Calculated properties

At the DFT-PBEsol level, Ag3AuSn [Cm] (remark: doubtful) shows an energy of mixing from Ag4Sn and Au4Sn in the I4/m structure of -28.05 meV/atom.